Calculated properties

r2SCAN+rVV10 gives a short-circuited TiN(111)/Al0.67Sc0.33N(0001)/TiN(111) capacitor with a wurtzite film and Ti-terminated electrodes (8 cation planes thick, ordered alloy with zigzag chains of the rarer cation, rock-salt TiN strained to fit the film, single domain, with 1/3 F added for each outermost cation at its top interface, polarized toward the top interface, at the interface that the polarization points toward) (remark: not checked against measurements; the electrode is strained by up to 5.6%) an areal density of contacts between fluorine in the film and titanium in the electrode of 10.9 per nm², a d_min(F_film–Ti_electrode) of 2.14 angstrom, an average contact length d_avg from fluorine in the film to titanium in the electrode of 2.15 angstrom, an areal density of contacts between scandium in the film and titanium in the electrode of 3.6 per nm², a d_min(Sc_film–Ti_electrode) of 2.95 angstrom and an average contact length d_avg from scandium in the film to titanium in the electrode of 2.95 angstrom.